Simulation summary

An isolated sheet of VWSe4 (strained +1% along both in-plane axes) was studied in DFT-PBEsol (remark: doubtful: the run may have ended in a false, metastable or unconverged electronic or spin state), where its spin polarisation near the Fermi level equals -4.14 % and its maximum spin magnetic moment on a single atom equals 0.311 Bohr magnetons.

Within DFT-PBE, La2RuVO6 in P4/mmm (external pressure of 7.5 GPa) is found to have a spin polarisation near the Fermi level of 61.43 %.

Ru3HgC in Pm-3m was studied in DFT-r2SCAN (remark: doubtful), where its spin polarisation near the Fermi level equals -8.99 % and its maximum spin magnetic moment on a single atom equals 0.757 Bohr magnetons.

Bi2RuFeO6 in R3 was studied in DFT-PBE (remark: not the ground state; doubtful), where its spin polarisation near the Fermi level equals 35.58 %.

Within DFT-PBE, hexagonal Laves phase HfFe2 (uniaxial strain ∥ [0001]: +0.75%) is found to have a spin polarisation near the Fermi level of -7.66 %, a maximum spin magnetic moment on a single atom of 1.820 Bohr magnetons, a total energy per atom referenced to zero strain of 0.551 meV per atom and a uniaxial tensile stress (negative in compression) of 1.718 GPa.

A sheet of VS2 was studied in revPBE, where its spin polarisation near the Fermi level equals -5.04 % and its average two-dimensional elastic modulus E2D equals 80.17 N/m.

HfNb2VO8 in Cmmm (-0.8% uniaxial strain along [001]) was studied in optB86b-vdW, where its spin polarisation near the Fermi level equals 60.13 % and its maximum spin magnetic moment on a single atom equals 1.724 Bohr magnetons.

LaVO3 in Pm-3m was studied in DFT-r2SCAN (remark: doubtful), where its spin polarisation near the Fermi level equals 99.94 % and its maximum spin magnetic moment on a single atom equals 1.715 Bohr magnetons. When LaVO3 (phase not stated) is measured, the ordered moment is 1.31 μB (for V, 4.2 K).

Within DFT-PBE, V4AlSe8 in F-43m (same cell size and shape as V4AlS8) (remark: doubtful: the average over energy may be far from the value at the Fermi level itself, and can even change the other way) is found to have a spin polarisation near the Fermi level of -8.81 %.

Within PBE+D3(BJ), VSnSe4 in P-3m1 is found to have a spin polarisation near the Fermi level of 69.77 % and a maximum spin magnetic moment on a single atom of 1.285 Bohr magnetons.

Within WC, Fe2Pt3 in I4/mmm (same cell size and shape as Fe2Ni3) (remark: doubtful) is found to have a spin polarisation near the Fermi level of 18.43 %.

Within DFT-PBE, Sr2RuNbO6 in P4/mmm (remark: doubtful) is found to have a spin polarisation near the Fermi level of -44.54 %.